the O interstitial near the amorphous HfO2/monolayer WS2 interface (0.1 Å into the monolayer WS2 from interface 1, bonded to 1 S at charge 0, bonded to 1 H + 1 Hf at charge -2) was studied in HSE06+D3(BJ) (remark: one site in one model; this method missed its lab check), where its isotropic W-183 hyperfine coupling constant of the atom with the largest spin density, charge state -1 equals 36.2 MHz.